DFT results

Calculations on tetragonal WAl(001) surface (space group P4/nmm) (slab: large) with r2SCAN yield a ΔE_H$_{2}$O* (r2SCAN) of -0.59 eV, a ΔE_NH$_{3}$* (r2SCAN) of -0.86 eV and a r2SCAN adsorption energy difference (H$_{2}$O minus NH$_{3}$) of 0.27 eV.
With r2SCAN, we obtain for cubic RhPtGe(111) surface (space group F-43m) (slab: large) a ΔE_H$_{2}$O* (r2SCAN) of -0.41 eV, a ΔE_NH$_{3}$* (r2SCAN) of -0.72 eV and a r2SCAN adsorption energy difference (H$_{2}$O minus NH$_{3}$) of 0.31 eV.
With r2SCAN, we obtain for orthorhombic NiPtGeSi (space group Pmn2$_{1}$) (slab: large) (remark: −0.59 eV and −0.61 eV on other faces) a ΔE_H$_{2}$O* (r2SCAN) of -0.35 eV.
Calculations on tetragonal IrCu$_{3}$(001) surface (space group P4/nmm) (slab: large) with r2SCAN yield a ΔE_H$_{2}$O* (r2SCAN) of -0.43 eV, a ΔE_NH$_{3}$* (r2SCAN) of -0.72 eV and a r2SCAN adsorption energy difference (H$_{2}$O minus NH$_{3}$) of 0.30 eV.
Calculations on the (001) surface of Ni16Pt15AuGe7Si24B (space group P1) with r2SCAN yield a ΔE_H$_{2}$O* (r2SCAN) of -0.41 eV, a ΔE_NH$_{3}$* (r2SCAN) of -1.07 eV and a r2SCAN adsorption energy difference (H$_{2}$O minus NH$_{3}$) of 0.66 eV.
Calculations on trigonal Ti$_{2}$Rh$_{5}$B$_{5}$(0001) surface (space group P3m1) (slab: large) with r2SCAN yield a ΔE_H$_{2}$O* (r2SCAN) of -0.51 eV.
With r2SCAN, we obtain for tetragonal LaCo$_{2}$B$_{2}$(100) surface (space group I4/mmm) (slab: large) a ΔE_H$_{2}$O* (r2SCAN) of -1.00 eV, a ΔE_NH$_{3}$* (r2SCAN) of -0.93 eV and a r2SCAN adsorption energy difference (H$_{2}$O minus NH$_{3}$) of -0.080 eV.
Calculations on tetragonal W$_{2}$Ge(001) surface (space group P4/mmm) (slab: large) with r2SCAN yield a ΔE_H$_{2}$O* (r2SCAN) of -0.28 eV, a ΔE_NH$_{3}$* (r2SCAN) of -0.69 eV and a r2SCAN adsorption energy difference (H$_{2}$O minus NH$_{3}$) of 0.41 eV.
Calculations on orthorhombic Os$_{3}$Ir(010) surface (space group Pmmn) with r2SCAN yield a ΔE_H$_{2}$O* (r2SCAN) of -0.65 eV, a ΔE_NH$_{3}$* (r2SCAN) of -1.24 eV and a r2SCAN adsorption energy difference (H$_{2}$O minus NH$_{3}$) of 0.59 eV.
With r2SCAN, we obtain for tetragonal RhIr(112) surface (space group I4$_{1}$/amd) (slab: large) a ΔE_H$_{2}$O* (r2SCAN) of -0.48 eV, a ΔE_NH$_{3}$* (r2SCAN) of -1.07 eV and a r2SCAN adsorption energy difference (H$_{2}$O minus NH$_{3}$) of 0.59 eV.
With r2SCAN, we obtain for rhombohedral Cu$_{15}$O$_{8}$(0001) surface (space group R-3m) (slab: large) a ΔE_H$_{2}$O* (r2SCAN) of -1.06 eV, a ΔE_NH$_{3}$* (r2SCAN) of -1.62 eV and a r2SCAN adsorption energy difference (H$_{2}$O minus NH$_{3}$) of 0.55 eV.
With r2SCAN, we obtain for monoclinic Co$_{24}$OsPt$_{23}$(311) surface (space group Cm) a ΔE_H$_{2}$O* (r2SCAN) of -0.54 eV, a ΔE_NH$_{3}$* (r2SCAN) of -1.21 eV and a r2SCAN adsorption energy difference (H$_{2}$O minus NH$_{3}$) of 0.66 eV.